DFT results

With VASP (PBE, rigid bands), we obtain for the H–Si6–Cl slab (ε = +1%, ps = 1.25×10¹³ cm⁻²) a ΔEg (Stark) of -152 meV.

Calculations on Br|Si4|Br at −1% strain with 5×10¹² holes per cm² with VASP (PBE, rigid bands) yield a ΔEg (Stark) of -53 meV, a gate voltage of -0.933 V and a CET of 1.62 nm.

With r²SCAN, we obtain for Br|Ge1Si1|CN at −0.37% strain with 24×10¹² electrons per cm² a ΔEg (Stark) of 70 meV, a gate voltage of 1.63 V and a CET of 1.42 nm.

Calculations on H|Si4|NC at +1% strain with 24.5×10¹² holes per cm² with Quantum ESPRESSO (PBE, charged gate) yield a ΔEg (Stark) of -64 meV.

Calculations on CH3/Si2/Br under 2% tensile strain with an electron density of 2.5×10¹³ cm⁻² with VASP (PBE, rigid bands) yield a ΔEg (Stark) of -39 meV, a gate voltage of 3.69 V and a CET of 1.63 nm.

With VASP (PBE, rigid bands), we obtain for a 1.5% compressively strained H–Si3–Br film with a sheet hole concentration of 20×10¹² cm⁻² a ΔEg (Stark) of -59 meV.

Calculations on Cl|Ge1Si1|Cl at −3% strain with 3.3×10¹² electrons per cm² with VASP (PBE, rigid bands) yield a ΔEg (Stark) of 48 meV, a gate voltage of -0.0599 V and a CET of 1.67 nm.

Calculations on H|Ge2Si1|H at +1.5% strain with 8×10¹² holes per cm² with VASP (PBE, rigid bands) yield a ΔEg (Stark) of 45 meV.

Calculations on Cl|Si1Ge4Si1|CCH at +2% strain with 10.5×10¹² holes per cm² with VASP (PBE, rigid bands) yield a ΔEg (Stark) of -61 meV, a gate voltage of -1.55 V and a CET of 1.74 nm.

Calculations on Br|Si2|H at −2.5% strain with 25×10¹² electrons per cm² with Quantum ESPRESSO (PBE, charged gate) yield a ΔEg (Stark) of 25 meV.

Calculations on H/Si2Ge1Si2/CH3 under 3% compressive strain at a hole density of 1.65×10¹³ cm⁻² with r²SCAN yield a ΔEg (Stark) of -39 meV.

Calculations on H|Si5|H at −1.2% strain with 8×10¹² holes per cm² with r²SCAN yield a ΔEg (Stark) of -57 meV.

With r²SCAN, we obtain for H–Ge5Si1–H (strain ε = −1%, hole density ps = 5×10¹² cm⁻²) a ΔEg (Stark) of -22 meV, a gate voltage of -0.0998 V and a CET of 1.89 nm.

With Quantum ESPRESSO (PBE, charged gate), we obtain for Br|Si3|H at +1% strain with 24×10¹² electrons per cm² a ΔEg (Stark) of 36 meV, a gate voltage of 1.65 V and a CET of 1.40 nm.

Calculations on a 1.5% tensile-strained Br/Ge1Si2/methyl film doped with 1.7×10¹³ holes/cm² with Quantum ESPRESSO (PBE, charged gate) yield a ΔEg (Stark) of 101 meV and a CET of 1.37 nm.

With VASP (PBE, rigid bands), we obtain for H|Si2Ge2Si2|CH3 with 16.5×10¹² holes per cm² a ΔEg (Stark) of -87 meV.

Calculations on CN|Si1Ge1Si1|F at −0.3% strain with 4×10¹² electrons per cm² with VASP (PBE, rigid bands) yield a ΔEg (Stark) of 13 meV, a gate voltage of -2.70 V and a CET of 1.95 nm.

With Quantum ESPRESSO (PBE, charged gate), we obtain for a 1% compressively strained, F/H-terminated Si2Ge1 slab carrying 1.5×10¹³ holes/cm² a ΔEg (Stark) of -85 meV and a CET of 1.91 nm.

With our DFT code (LDA, charged gate), we obtain for CN|Si2Ge2Si2|H at −3% strain with 11×10¹² electrons per cm² a ΔEg (Stark) of -55 meV, a gate voltage of -2.82 V and a CET of 1.77 nm.

Calculations on Br|Si3|F at +1% strain with 18×10¹² holes per cm² with our DFT code (LDA, rigid bands) yield a ΔEg (Stark) of -13 meV, a gate voltage of -2.16 V and a CET of 1.47 nm.

With r²SCAN, we obtain for CN|Ge1Si1Ge1|NC at −3% strain with 8.3×10¹² electrons per cm² a ΔEg (Stark) of -35 meV and a CET of 1.82 nm.